Simulation summary

| Formula | Space group | System | expt. | Functional | Remark | Result |
|---|---|---|---|---|---|---|
| CdZnTe2 | P3m1 | (11-20) surface, 6.8 Å film | - | GGA-PBE | - | surface energy per unit area 0.17 J m⁻² |
| ordered Sn$_{0.25}$Ge$_{0.75}$ | P3m1 | bismuth on the germanium site (Bi$_{Ge}$) (next to 1 Ge and 3 Sn), sublattice concentration 1/27 | - | GGA-PBEsol | - | ΔE$_{sub}$ 0.93 eV |
| Ga$_{5}$AlN$_{6}$ (10$\bar{1}$0) surface | P31m | 9.6 Å slab | - | GGA-PBE | - | CBM depth below vacuum 3.99 eV |
| Ni$_{2}$O$_{3}$ | R$\bar{3}$c | - | - | GGA-PBE | - | total magnetic moment per atom 0.20 μB per atom |
| V2WMoS8 | Pmm2 | - | - | PET-MAD-S 1.6 (machine-learned potential) | doubtful: it includes the strain energy of another functional's geometry | heat of formation -0.99 eV per atom |
| Hf$_{2}$TiS$_{3}$Se$_{3}$ | Cm | 2D slab, 1-layer slab | - | HSEsol | - | CBM depth below vacuum 5.19 eV |
| GaAs (110) surface | - | 16.3 Å slab | electron affinity 4.07 eV (single crystal, (110) face, photoelectric threshold minus gap) | r2SCAN+D3(BJ)+SOC | - | CBM depth below vacuum 4.11 eV |
| HAlSO | - | sheet | - | r2SCAN+D3(BJ)-ATM | - | E$_{vac}$ − E$_{VBM}$ 5.90 eV |
| PbRu$_{3}$O$_{8}$ | Cmmm | neutral oxygen-site vacancy (V$_{O}$) (next to 1 O, 1 Pb and 2 Ru), 24-atom host supercell | - | GGA-PBE | - | average outward displacement of the defect's nearest neighbors -0.259 angstrom; largest displacement magnitude among host-lattice atoms 0.806 angstrom |
| In3P2As | I-4m2 | neutral As vacancy, 30-atom cell, from the pure elements | - | SevenNet-l3i5+D3(BJ) (machine-learned potential) | - | defect formation energy 1.98 eV |
| GaAlB4As6 | Cm | - | - | rev-vdW-DF2 | doubtful: it includes the strain energy of another functional's geometry | heat of formation 0.02 eV per atom |
| hexagonal Mn$_{3}$Ga (0001) surface | - | 6.3 Å slab | - | GGA-PBE | not the ground state; doubtful | mean nearest-neighbour distance 2.500 angstrom; slab thickness between the outermost nuclei 4.877 angstrom; smallest interatomic separation 2.407 angstrom |
| TiCr$_{3}$Fe$_{4}$S$_{8}$ | P$\bar{3}$m1 | - | - | RPBE | not the ground state; doubtful | total magnetic moment per atom 1.25 μB per atom |
| alpha-quartz BeF$_{2}$ (0001) surface | P3$_{1}$21 | 10.4 Å slab | - | PBE0@PBE | - | calculated energy band gap 10.21 eV |
| ordered Sc$_{0.5}$In$_{0.5}$N | P3m1 | - | - | GGA-PBEsol | - | ε$_{s}$ 13.0 |
| L12 PtNi$_{3}$ (111) surface | - | 10.6 Å slab | - | r²SCAN | - | calculated energy band gap 0.00 eV |